r2SCAN+rVV10 predicts that the ligand transfer O* + CCl4 → O-CCl3* + Cl*, which hands Cl to a top Ti atom (originally bonded to 5 O) on unmodified anatase TiO2(101) (in-plane supercell area: 1.55 nm2) (remark: the saddle may be that of another motion) has a ZPVE correction to the activation barrier from the adsorbed state of -0.01 eV and a ΔZPE‡ (separated reactants → TS) of 0.01 eV.
rev-vdW-DF2 on r2SCAN+rVV10 geometries gives the reaction La-O + CH3OH → La-OCH3 + H-O of one molecule with one La-O bond in amorphous La2O3 (at one 2.37 Å bond picked for a low transition state, with the attacked La bonded to 5 O, and the leaving O to 4 La at angles of 103°, 112° and 139° to the bond) (remark: the same calculation in r2SCAN+rVV10 missed its lab check on reaction energies; a learned potential made the glass; other bonds change too; the search is unsure in glasses with a metal; the molecule falls apart with no barrier; the attacked bond doesn't fully break) a ΔrE relative to the infinitely separated molecule and glass, negative if exoergic of -0.56 eV.
r2SCAN on HSE06 geometries predicts that a magnesium-for-aluminum substitution paired with a fluorine-for-oxygen substitution (MgAl–FO) in theta-alumina (space group C2/m, no. 12) (charge +1, spin 1/2, on the O site with 3 Al at a mean 1.83 Å and the Al site with 6 O at a mean 1.93 Å, about C1 symmetry, nucleus: Al with 6 O at 1.87 to 1.98 Å, 1.98 Å from the atom with the most spin) (remark: HSE06, which gave the structure, may spread the hole too far; the isotropic part lacks core polarization) has an isotropic ²⁷Al HFCC of -13.3 MHz and a ²⁷Al anisotropic hyperfine constant b (A∥ = a + 2b) of 0.60 MHz.
LDA on r2SCAN+rVV10 geometries gives a shorted capacitor of wurtzite Al0.67Sc0.33N (0001) between Pt(111) electrodes (8 cation planes thick, ordered alloy with zigzag chains of the rarer cation, fcc Pt strained to fit the film, abrupt single-domain model, with 1 N removed and 1 O added for each outermost cation at its top interface) (remark: not checked against measurements) an up-polarity energy with respect to down polarity of -0.16 J/m2.